Relaxed structures from a DFT study of a Si vacancy near the interface of pseudomorphic Ge on Si(001)

They can include metastable forms and reference structures, such as a clean host or a free molecule. Learned potentials proposed many of the starting structures, and made any amorphous part.

A periodic cell (Ge120Si119, charge -4), relaxed in r2SCAN:
239
Lattice="12.174 0 0 0 12.174 0 0 0 33.8162" pbc="T T T"
Ge 7.909 0.623 0.699
Ge 11.558 1.84 0.701
Ge 3.037 3.056 0.7
Ge 6.688 4.274 0.699
Ge 10.337 5.493 0.7
Ge 1.82 6.707 0.703
Ge 5.474 7.926 0.703
Ge 9.126 9.143 0.703
Ge 0.604 10.36 0.704
Ge 4.259 11.58 0.699
Ge 12.169 0.011 2.173
Ge 3.647 1.227 2.172
Ge 7.298 2.445 2.172
Ge 10.948 3.663 2.171
Ge 2.43 4.878 2.174
Ge 6.082 6.096 2.174
Ge 9.734 7.315 2.175
Ge 1.213 8.531 2.174
Ge 4.866 9.751 2.173
Ge 8.517 10.968 2.172
Ge 1.825 0.609 3.634
Ge 5.476 1.826 3.634
Ge 9.127 3.044 3.634
Ge 0.605 4.261 3.633
Ge 4.26 5.478 3.635
Ge 7.912 6.696 3.636
Ge 11.564 7.913 3.636
Ge 3.043 9.131 3.635
Ge 6.695 10.349 3.635
Ge 10.346 11.566 3.635
Ge 9.738 1.215 5.097
Ge 1.217 2.432 5.097
Ge 4.869 3.649 5.099
Ge 8.523 4.866 5.101
Ge 0.002 6.084 5.099
Ge 3.653 7.301 5.099
Ge 7.304 8.519 5.1
Ge 10.956 9.736 5.1
Ge 2.433 10.953 5.099
Ge 6.086 12.17 5.099
Ge 7.916 0.596 6.563
Ge 11.569 1.813 6.563
Ge 3.046 3.031 6.564
Ge 6.699 4.249 6.564
Ge 10.355 5.464 6.566
Ge 1.831 6.682 6.566
Ge 5.482 7.9 6.566
Ge 9.134 9.116 6.566
Ge 0.612 10.333 6.566
Ge 4.263 11.55 6.565
Ge 3.655 1.2 8.029
Ge 7.309 2.42 8.029
Ge 10.966 3.634 8.032
Ge 2.442 4.853 8.033
Ge 6.093 6.071 8.032
Ge 9.746 7.286 8.031
Ge 1.221 8.503 8.033
Ge 4.87 9.72 8.033
Ge 8.525 10.941 8.029
Ge 0.003 12.158 8.029
Ge 1.832 0.583 9.493
Ge 5.485 1.801 9.491
Ge 9.14 3.018 9.491
Ge 0.622 4.231 9.5
Ge 4.271 5.454 9.497
Ge 7.924 6.667 9.495
Ge 11.573 7.883 9.499
Ge 3.048 9.101 9.5
Ge 6.702 10.324 9.492
Ge 10.355 11.539 9.493
Ge 9.747 1.19 10.957
Ge 1.234 2.402 10.969
Ge 4.882 3.623 10.959
Ge 8.535 4.837 10.962
Ge 0.008 6.051 10.966
Ge 3.655 7.27 10.969
Ge 7.315 8.494 10.954
Ge 10.964 9.71 10.959
Ge 2.439 10.93 10.96
Ge 6.094 12.147 10.957
Ge 7.925 0.571 12.421
Ge 11.575 1.788 12.424
Ge 3.069 3.003 12.434
Ge 6.714 4.215 12.425
Ge 10.36 5.434 12.435
Ge 1.833 6.645 12.44
Ge 5.493 7.88 12.418
Ge 9.141 9.095 12.423
Ge 0.618 10.31 12.426
Ge 4.269 11.536 12.421
Ge 3.687 1.178 13.907
Ge 7.326 2.386 13.898
Ge 10.966 3.6 13.904
Ge 2.435 4.807 13.911
Ge 6.1 6.045 13.873
Ge 9.751 7.266 13.887
Ge 1.224 8.479 13.89
Ge 4.884 9.708 13.875
Ge 8.54 10.921 13.888
Ge 0.008 12.135 13.89
Ge 1.84 0.578 15.341
Ge 4.282 5.431 15.338
Ge 7.922 6.647 15.339
Ge 3.061 9.094 15.333
Ge 6.708 10.313 15.34
Ge 5.527 1.759 15.383
Ge 9.152 2.966 15.376
Ge 0.611 4.175 15.386
Ge 11.573 7.873 15.356
Ge 10.365 11.515 15.36
Ge 4.89 3.607 16.811
Ge 8.534 4.816 16.802
Ge 0.002 6.029 16.812
Ge 3.663 7.261 16.794
Ge 7.317 8.482 16.792
Ge 10.971 9.693 16.836
Ge 2.45 10.924 16.788
Ge 9.766 1.141 16.869
Ge 1.19 2.333 16.881
Ge 6.172 12.11 16.874
Si 3.053 3.01 18.205
Si 6.725 4.196 18.222
Si 10.355 5.4 18.219
Si 1.834 6.667 18.196
Si 5.487 7.879 18.195
Si 9.118 9.086 18.22
Si 0.64 10.338 18.215
Si 4.275 11.537 18.194
Si 8.021 0.452 18.344
Si 11.572 1.643 18.351
Si 2.435 4.846 19.546
Si 6.109 6.049 19.549
Si 9.771 7.257 19.537
Si 1.198 8.489 19.533
Si 4.863 9.711 19.546
Si 3.673 1.195 19.55
Si 7.363 2.356 19.576
Si 10.966 3.565 19.575
Si 8.728 10.806 19.777
Si 12.095 11.939 19.785
Si 1.827 0.616 20.884
Si 5.502 1.8 20.907
Si 0.582 4.325 20.91
Si 4.261 5.476 20.899
Si 7.94 6.655 20.903
Si 11.465 8.192 20.886
Si 3.015 9.147 20.892
Si 6.708 10.305 20.877
Si 9.197 2.865 20.969
Si 10.661 10.627 21.607
Si 1.195 2.462 22.247
Si 4.874 3.645 22.25
Si 8.553 4.792 22.24
Si 12.114 6.248 22.184
Si 3.635 7.321 22.243
Si 9.846 0.919 22.269
Si 7.307 8.506 22.262
Si 2.428 10.991 22.268
Si 6.12 12.146 22.257
Si 9.206 9.35 23.379
Si 0.416 10.489 23.383
Si 7.936 0.634 23.616
Si 11.537 1.862 23.612
Si 3.026 3.071 23.596
Si 6.698 4.275 23.602
Si 10.342 5.551 23.574
Si 1.774 6.76 23.573
Si 5.463 7.927 23.598
Si 4.27 11.583 23.6
Si 9.735 7.466 24.816
Si 1.118 8.657 24.82
Si 0.012 0.038 24.941
Si 10.952 3.718 24.936
Si 2.409 4.922 24.931
Si 6.08 6.111 24.949
Si 8.494 10.964 24.945
Si 3.647 1.242 24.956
Si 7.297 2.456 24.959
Si 4.857 9.759 24.958
Si 7.937 6.782 26.239
Si 11.542 7.977 26.247
Si 2.97 9.184 26.243
Si 1.819 0.64 26.318
Si 5.468 1.86 26.317
Si 9.129 3.092 26.3
Si 0.599 4.304 26.307
Si 4.242 5.515 26.299
Si 6.682 10.373 26.32
Si 10.338 11.601 26.285
Si 8.521 4.941 27.626
Si 12.156 6.149 27.633
Si 3.608 7.358 27.628
Si 10.943 9.778 27.65
Si 6.073 0.029 27.673
Si 9.734 1.252 27.654
Si 1.21 2.474 27.667
Si 4.851 3.69 27.667
Si 7.292 8.548 27.663
Si 2.424 10.985 27.665
Si 7.908 0.644 29.02
Si 11.556 1.858 29.023
Si 3.032 3.078 29.033
Si 6.694 4.313 29.001
Si 10.341 5.523 29.007
Si 1.805 6.735 29.012
Si 5.449 7.946 29.003
Si 9.123 9.161 29.019
Si 0.594 10.376 29.021
Si 4.249 11.59 29.031
Si 12.164 0.028 30.387
Si 3.639 1.244 30.391
Si 7.297 2.477 30.373
Si 10.945 3.69 30.377
Si 2.417 4.907 30.384
Si 6.064 6.122 30.376
Si 9.729 7.336 30.386
Si 1.205 8.552 30.389
Si 4.86 9.763 30.388
Si 8.514 10.987 30.385
Si 5.474 1.855 31.744
Si 9.123 3.073 31.746
Si 7.897 6.723 31.744
Si 1.816 0.631 31.756
Si 0.596 4.288 31.75
Si 4.248 5.503 31.751
Si 11.556 7.936 31.755
Si 3.035 9.152 31.754
Si 6.69 10.37 31.751
Si 10.34 11.589 31.753
Si 6.082 0.024 33.103
Si 9.731 1.242 33.105
Si 1.207 2.457 33.108
Si 4.859 3.673 33.106
Si 8.508 4.893 33.103
Si 12.164 6.107 33.112
Si 3.644 7.324 33.112
Si 7.297 8.542 33.109
Si 10.949 9.76 33.111
Si 2.428 10.976 33.111

A periodic cell (Ge120Si119, charge -3, net moment 1 μB), relaxed in r2SCAN:
239
Lattice="12.174 0 0 0 12.174 0 0 0 33.8162" pbc="T T T"
Ge 7.912 0.612 0.704
Ge 11.564 1.829 0.704
Ge 3.043 3.046 0.703
Ge 6.693 4.264 0.704
Ge 10.347 5.481 0.707
Ge 1.825 6.698 0.703
Ge 5.477 7.916 0.703
Ge 9.128 9.134 0.705
Ge 0.61 10.35 0.704
Ge 4.26 11.569 0.702
Ge 12.172 0.002 2.173
Ge 3.649 1.219 2.174
Ge 7.301 2.437 2.173
Ge 10.955 3.654 2.175
Ge 2.433 4.872 2.173
Ge 6.084 6.09 2.174
Ge 9.736 7.307 2.175
Ge 1.216 8.523 2.174
Ge 4.868 9.742 2.172
Ge 8.519 10.959 2.174
Ge 1.824 0.61 3.636
Ge 5.476 1.827 3.636
Ge 9.128 3.045 3.635
Ge 0.608 4.262 3.636
Ge 4.258 5.48 3.636
Ge 7.909 6.698 3.636
Ge 11.563 7.915 3.635
Ge 3.043 9.132 3.635
Ge 6.693 10.35 3.636
Ge 10.347 11.567 3.635
Ge 6.083 0 5.101
Ge 9.737 1.218 5.1
Ge 1.215 2.435 5.1
Ge 4.867 3.653 5.099
Ge 8.518 4.87 5.099
Ge 12.172 6.088 5.1
Ge 3.65 7.305 5.101
Ge 7.301 8.523 5.101
Ge 10.954 9.74 5.099
Ge 2.433 10.958 5.1
Ge 7.911 0.609 6.564
Ge 11.563 1.825 6.564
Ge 3.042 3.043 6.564
Ge 6.693 4.261 6.565
Ge 10.345 5.479 6.562
Ge 1.824 6.695 6.566
Ge 5.476 7.913 6.566
Ge 9.128 9.131 6.564
Ge 0.606 10.347 6.563
Ge 4.257 11.564 6.567
Ge 3.65 1.217 8.031
Ge 7.302 2.434 8.03
Ge 10.953 3.652 8.027
Ge 2.433 4.868 8.031
Ge 6.084 6.085 8.031
Ge 9.737 7.304 8.028
Ge 1.214 8.521 8.03
Ge 4.865 9.736 8.032
Ge 8.517 10.956 8.029
Ge 12.172 12.172 8.029
Ge 1.825 0.605 9.494
Ge 5.477 1.827 9.495
Ge 9.129 3.041 9.492
Ge 0.604 4.259 9.492
Ge 4.259 5.475 9.497
Ge 7.912 6.694 9.493
Ge 11.562 7.911 9.494
Ge 3.039 9.126 9.496
Ge 6.692 10.347 9.494
Ge 10.345 11.563 9.491
Ge 6.084 -0.001 10.961
Ge 9.738 1.215 10.957
Ge 1.212 2.432 10.955
Ge 4.871 3.652 10.966
Ge 8.521 4.867 10.957
Ge 12.169 6.084 10.959
Ge 3.644 7.298 10.964
Ge 7.303 8.521 10.957
Ge 10.952 9.737 10.957
Ge 2.433 10.952 10.961
Ge 7.913 0.604 12.422
Ge 11.563 1.819 12.422
Ge 3.037 3.039 12.419
Ge 6.702 4.259 12.428
Ge 10.345 5.474 12.426
Ge 1.816 6.686 12.431
Ge 5.476 7.912 12.419
Ge 9.128 9.13 12.423
Ge 0.604 10.345 12.421
Ge 4.259 11.563 12.426
Ge 3.642 1.216 13.887
Ge 7.31 2.429 13.89
Ge 10.952 3.642 13.888
Ge 2.418 4.852 13.895
Ge 6.097 6.093 13.886
Ge 9.738 7.303 13.887
Ge 1.207 8.518 13.887
Ge 4.873 9.736 13.889
Ge 8.526 10.956 13.89
Ge 12.166 12.166 13.89
Ge 5.478 1.814 15.339
Ge 4.261 5.472 15.327
Ge 3.036 9.135 15.341
Ge 1.818 0.602 15.352
Ge 9.139 3.021 15.36
Ge 0.597 4.221 15.37
Ge 7.915 6.719 15.362
Ge 11.555 7.92 15.356
Ge 6.7 10.346 15.352
Ge 10.347 11.56 15.363
Ge 6.105 0.002 16.816
Ge 9.735 1.2 16.849
Ge 4.857 3.645 16.792
Ge 8.523 4.868 16.797
Ge 12.169 6.076 16.799
Ge 3.663 7.302 16.788
Ge 10.956 9.74 16.842
Ge 2.415 10.949 16.818
Ge 1.159 2.377 16.864
Ge 7.354 8.559 16.851
Si 3.029 3.021 18.195
Si 6.687 4.259 18.191
Si 10.345 5.471 18.212
Si 1.837 6.684 18.186
Si 5.489 7.928 18.193
Si 4.261 11.562 18.19
Si 7.925 0.557 18.261
Si 11.545 1.68 18.335
Si 9.14 9.252 18.312
Si 0.594 10.379 18.256
Si 7.302 2.435 19.537
Si 2.429 4.855 19.541
Si 6.094 6.094 19.539
Si 9.758 7.333 19.545
Si 1.226 8.507 19.53
Si 3.628 1.198 19.553
Si 10.936 3.614 19.551
Si 4.895 9.753 19.553
Si 8.741 11.119 19.784
Si 11.963 11.974 19.806
Si 1.769 0.563 20.869
Si 5.47 1.819 20.892
Si 9.123 2.995 20.928
Si 0.596 4.246 20.896
Si 4.262 5.477 20.89
Si 7.924 6.713 20.895
Si 11.575 7.962 20.915
Si 3.053 9.136 20.889
Si 6.756 10.394 20.861
Si 9.721 0.992 22.03
Si 10.991 9.992 21.986
Si 1.191 2.398 22.237
Si 4.861 3.647 22.247
Si 8.523 4.865 22.23
Si 0.001 6.098 22.232
Si 3.665 7.311 22.244
Si 7.333 8.565 22.232
Si 6.093 0 22.254
Si 2.443 10.959 22.257
Si 7.952 0.636 23.55
Si 11.468 1.766 23.491
Si 9.236 9.221 23.469
Si 0.572 10.337 23.539
Si 3.022 3.034 23.59
Si 6.697 4.264 23.595
Si 10.348 5.484 23.59
Si 1.829 6.699 23.594
Si 5.504 7.929 23.588
Si 4.268 11.569 23.601
Si 12.164 0.001 24.904
Si 7.307 2.428 24.939
Si 10.952 3.613 24.898
Si 2.431 4.867 24.949
Si 6.094 6.097 24.948
Si 9.752 7.366 24.887
Si 1.213 8.54 24.931
Si 8.536 10.967 24.902
Si 3.65 1.219 24.957
Si 4.877 9.744 24.956
Si 1.806 0.611 26.29
Si 5.482 1.835 26.308
Si 9.134 3.047 26.291
Si 0.591 4.248 26.288
Si 4.263 5.483 26.305
Si 7.938 6.724 26.278
Si 11.565 7.921 26.29
Si 3.04 9.133 26.302
Si 6.721 10.355 26.288
Si 10.35 11.569 26.285
Si 8.532 4.884 27.644
Si 12.167 6.087 27.649
Si 6.095 0.001 27.657
Si 9.742 1.219 27.655
Si 1.214 2.436 27.661
Si 4.869 3.657 27.669
Si 3.651 7.309 27.666
Si 7.311 8.53 27.659
Si 10.957 9.747 27.655
Si 2.429 10.963 27.658
Si 7.918 0.613 29.023
Si 11.563 1.829 29.025
Si 3.039 3.049 29.026
Si 6.705 4.272 29.015
Si 10.348 5.483 29.023
Si 1.819 6.697 29.018
Si 5.483 7.917 29.022
Si 9.135 9.136 29.024
Si 0.606 10.351 29.024
Si 4.262 11.57 29.016
Si -0.001 0.003 30.39
Si 3.654 1.22 30.386
Si 7.307 2.443 30.383
Si 10.955 3.656 30.388
Si 2.429 4.874 30.389
Si 6.09 6.091 30.387
Si 9.74 7.309 30.388
Si 1.215 8.523 30.386
Si 4.869 9.744 30.385
Si 8.523 10.961 30.389
Si 5.48 1.832 31.75
Si 4.26 5.482 31.749
Si 1.828 0.612 31.752
Si 9.13 3.048 31.754
Si 0.606 4.266 31.757
Si 7.915 6.7 31.755
Si 11.565 7.916 31.755
Si 3.043 9.133 31.751
Si 6.695 10.353 31.752
Si 10.348 11.569 31.756
Si 6.087 0.005 33.109
Si 9.738 1.221 33.112
Si 1.216 2.437 33.111
Si 4.868 3.656 33.109
Si 8.521 4.873 33.114
Si 12.171 6.09 33.114
Si 3.651 7.306 33.11
Si 7.303 8.526 33.111
Si 10.956 9.742 33.114
Si 2.435 10.959 33.11

A periodic cell (Ge120Si119, charge -3, net moment 1 μB), relaxed in r2SCAN:
239
Lattice="12.174 0 0 0 12.174 0 0 0 33.8162" pbc="T T T"
Ge 7.911 0.609 0.708
Ge 11.562 1.827 0.709
Ge 3.041 3.044 0.71
Ge 6.694 4.262 0.709
Ge 10.346 5.479 0.709
Ge 1.824 6.697 0.709
Ge 5.477 7.914 0.709
Ge 9.129 9.131 0.708
Ge 0.607 10.348 0.708
Ge 4.259 11.566 0.709
Ge 12.172 0.001 2.175
Ge 3.65 1.218 2.177
Ge 7.303 2.436 2.176
Ge 10.955 3.653 2.178
Ge 2.433 4.87 2.176
Ge 6.085 6.088 2.176
Ge 9.738 7.305 2.176
Ge 1.215 8.523 2.177
Ge 4.868 9.74 2.176
Ge 8.52 10.957 2.176
Ge 1.823 0.61 3.636
Ge 5.477 1.827 3.635
Ge 9.129 3.045 3.636
Ge 0.608 4.261 3.636
Ge 4.259 5.479 3.636
Ge 7.911 6.697 3.635
Ge 11.563 7.914 3.636
Ge 3.042 9.132 3.635
Ge 6.694 10.349 3.636
Ge 10.347 11.566 3.635
Ge 6.086 0.002 5.098
Ge 9.739 1.218 5.097
Ge 1.216 2.435 5.099
Ge 4.869 3.653 5.098
Ge 8.52 4.871 5.097
Ge 0 6.088 5.097
Ge 3.651 7.305 5.098
Ge 7.304 8.523 5.098
Ge 10.955 9.741 5.098
Ge 2.434 10.957 5.098
Ge 7.913 0.608 6.559
Ge 11.564 1.827 6.561
Ge 3.043 3.045 6.56
Ge 6.695 4.261 6.56
Ge 10.348 5.479 6.558
Ge 1.825 6.697 6.56
Ge 5.479 7.914 6.559
Ge 9.13 9.132 6.561
Ge 0.608 10.35 6.56
Ge 4.26 11.567 6.56
Ge 0 0.001 8.025
Ge 3.651 1.218 8.023
Ge 7.305 2.434 8.022
Ge 10.954 3.653 8.023
Ge 2.434 4.871 8.022
Ge 6.087 6.087 8.022
Ge 9.742 7.305 8.022
Ge 1.217 8.524 8.023
Ge 4.871 9.741 8.021
Ge 8.522 10.958 8.025
Ge 1.827 0.61 9.487
Ge 5.479 1.826 9.482
Ge 9.13 3.043 9.486
Ge 0.608 4.262 9.483
Ge 4.261 5.479 9.483
Ge 7.916 6.695 9.481
Ge 11.566 7.915 9.486
Ge 3.045 9.133 9.482
Ge 6.696 10.349 9.486
Ge 10.349 11.566 9.487
Ge 6.088 0.002 10.949
Ge 1.217 2.438 10.948
Ge 4.869 3.653 10.945
Ge 8.52 4.869 10.947
Ge 0.003 6.088 10.948
Ge 3.656 7.307 10.945
Ge 7.309 8.52 10.945
Ge 2.436 10.957 10.949
Ge 9.741 1.218 10.95
Ge 10.956 9.74 10.951
Ge 7.914 0.61 12.412
Ge 11.569 1.826 12.412
Ge 3.045 3.046 12.409
Ge 6.693 4.262 12.409
Ge 10.348 5.479 12.407
Ge 1.832 6.697 12.407
Ge 5.484 7.911 12.407
Ge 9.129 9.133 12.413
Ge 0.611 10.348 12.412
Ge 4.263 11.566 12.411
Ge 3.656 1.221 13.873
Ge 7.306 2.44 13.872
Ge 10.96 3.656 13.871
Ge 2.438 4.872 13.872
Ge 6.089 6.088 13.876
Ge 9.739 7.302 13.872
Ge 1.22 8.517 13.871
Ge 4.875 9.736 13.868
Ge 8.524 10.96 13.877
Ge 0.003 12.173 13.876
Ge 1.834 0.608 15.334
Ge 5.486 1.82 15.335
Ge 9.135 3.044 15.33
Ge 0.614 4.258 15.332
Ge 4.263 5.479 15.339
Ge 7.913 6.703 15.337
Ge 11.565 7.913 15.33
Ge 3.047 9.135 15.327
Ge 6.693 10.351 15.334
Ge 10.351 11.566 15.338
Ge 6.111 0.003 16.812
Ge 9.739 1.224 16.799
Ge 1.201 2.426 16.8
Ge 4.874 3.646 16.801
Ge 8.529 4.873 16.797
Ge 12.17 6.083 16.797
Ge 3.651 7.312 16.801
Ge 7.327 8.538 16.805
Ge 10.964 9.733 16.797
Ge 2.427 10.951 16.8
Si 7.957 0.543 18.231
Si 11.575 1.766 18.219
Si 3.034 3.035 18.195
Si 6.711 4.24 18.205
Si 10.349 5.476 18.217
Si 1.813 6.718 18.205
Si 5.49 7.924 18.196
Si 9.133 9.194 18.226
Si 0.584 10.412 18.215
Si 4.264 11.566 18.193
Si 7.327 2.395 19.546
Si 10.943 3.613 19.543
Si 2.421 4.873 19.541
Si 6.101 6.084 19.541
Si 9.755 7.338 19.543
Si 1.194 8.563 19.543
Si 3.598 1.197 19.559
Si 4.923 9.761 19.56
Si 11.89 12.08 19.632
Si 8.821 11.045 19.663
Si 1.687 0.576 20.836
Si 6.829 10.382 20.848
Si 5.469 1.799 20.887
Si 9.177 2.882 20.941
Si 0.582 4.283 20.9
Si 4.261 5.478 20.892
Si 7.939 6.676 20.901
Si 11.516 8.078 20.939
Si 3.051 9.156 20.885
Si 9.835 0.896 22.163
Si 1.183 2.419 22.236
Si 4.868 3.638 22.241
Si 8.548 4.798 22.223
Si 12.143 6.161 22.222
Si 3.649 7.318 22.241
Si 7.333 8.535 22.241
Si 10.832 10.065 22.151
Si 2.394 10.977 22.239
Si 6.116 12.153 22.245
Si 7.963 0.603 23.579
Si 11.515 1.792 23.574
Si 3.025 3.032 23.584
Si 6.706 4.248 23.592
Si 10.346 5.479 23.593
Si 1.811 6.709 23.592
Si 5.49 7.923 23.585
Si 9.172 9.164 23.58
Si 0.542 10.354 23.567
Si 4.254 11.566 23.575
Si 7.314 2.416 24.945
Si 10.958 3.638 24.937
Si 2.424 4.869 24.941
Si 6.091 6.086 24.943
Si 9.733 7.317 24.94
Si 1.198 8.543 24.94
Si 4.86 9.743 24.949
Si 0.007 0.005 24.959
Si 3.654 1.214 24.951
Si 8.505 10.95 24.964
Si 1.828 0.609 26.319
Si 5.482 1.826 26.309
Si 9.131 3.046 26.308
Si 0.602 4.257 26.308
Si 4.257 5.478 26.3
Si 7.915 6.698 26.309
Si 11.56 7.911 26.308
Si 3.031 9.13 26.306
Si 6.684 10.348 26.321
Si 10.345 11.565 26.31
Si 6.08 0.001 27.679
Si 9.738 1.217 27.672
Si 1.219 2.437 27.675
Si 4.866 3.653 27.669
Si 8.52 4.869 27.671
Si 12.171 6.087 27.671
Si 3.649 7.303 27.667
Si 7.296 8.518 27.675
Si 10.953 9.739 27.672
Si 2.435 10.955 27.677
Si 7.911 0.61 29.035
Si 11.564 1.827 29.034
Si 3.043 3.047 29.037
Si 6.692 4.261 29.033
Si 10.345 5.479 29.034
Si 1.824 6.696 29.032
Si 5.473 7.908 29.036
Si 9.126 9.13 29.034
Si 0.606 10.346 29.034
Si 4.257 11.566 29.041
Si 12.172 0 30.397
Si 3.648 1.219 30.401
Si 7.299 2.435 30.397
Si 10.954 3.653 30.398
Si 2.432 4.872 30.399
Si 6.084 6.084 30.4
Si 9.736 7.304 30.397
Si 1.217 8.521 30.398
Si 4.868 9.737 30.399
Si 8.519 10.956 30.398
Si 1.822 0.611 31.763
Si 5.476 1.826 31.763
Si 9.127 3.045 31.76
Si 0.606 4.263 31.762
Si 4.258 5.478 31.764
Si 7.911 6.695 31.762
Si 11.563 7.913 31.761
Si 3.042 9.13 31.763
Si 6.694 10.347 31.762
Si 10.346 11.566 31.761
Si 6.085 -0.001 33.119
Si 9.736 1.218 33.117
Si 1.214 2.436 33.12
Si 4.867 3.652 33.12
Si 8.52 4.869 33.119
Si 12.171 6.088 33.118
Si 3.65 7.305 33.12
Si 7.303 8.521 33.119
Si 10.955 9.739 33.117
Si 2.433 10.957 33.118
